{"formula": "SiHF3* → SiF3* + H* on Rh(111)", "xc": "rev-vdW-DF2", "remark": "not checked against measurements", "energy change of the surface reaction, each species adsorbed on its own [eV]": -1.35}
{"formula": "surface step N2H4* + O* → NH2NH* + OH* on the (0001) face of ruthenium", "xc": "r2SCAN+rVV10//rev-vdW-DF2", "remark": "not checked against measurements", "energy change of the surface reaction, each species adsorbed on its own [eV]": 0.00}
{"formula": "AlH(CH3)I(ads) → AlH(CH3)(ads) + I(ads) on Al-terminated Al3Ta(110)", "xc": "rev-vdW-DF2", "remark": "this method puts whole depositions too far uphill", "energy change of the surface reaction, each species adsorbed on its own [eV]": 0.31}
{"formula": "elementary step MoO2* → MoO* + O* on O-covered Mo(110) with 10.7 preadsorbed O atoms per nm²", "case": "supercell area of 1.12 nm²", "xc": "optB88-vdW//rev-vdW-DF2", "remark": "this method puts whole depositions too far uphill; the layer rearranges into a higher form than its reference, and a lower one may exist; an adsorbed state may be short-lived; the layer has a lower arrangement that the search missed", "energy change of the surface reaction, each species adsorbed on its own [eV]": -0.61}
{"formula": "low-density a-SiO2", "case": "reaction Si-O + HF → Si-F + H-O of one molecule with one Si-O bond, 3-bond average, typical sites", "xc": "PBE0-D3(BJ) on r2SCAN+rVV10 geometries", "remark": "the same calculation in r2SCAN+rVV10 missed its lab check on reaction energies; the glass is a bond-switching model; at some sites the attacked bond doesn't fully break", "energy change on reaction, starting from the free gas and the gas-free glass (negative when favoured) [eV]": 0.48}
{"formula": "F-covered Nb(110) (0.8 F atoms per nm² on the terrace)", "case": "etch step *NbOF2 + *F → NbOF3(g) (the Nb is an adatom, and takes F from the terrace), 1.23 nm² supercell", "xc": "r2SCAN+rVV10", "remark": "not checked against measurements; its electronic state is in doubt", "reaction energy with the separated products as the final state [eV]": 3.88, "ΔE_rxn (to adsorbed products) [eV]": 0.43, "ΔE_rxn with the product adsorbed in its lowest-energy form found [eV]": 0.23}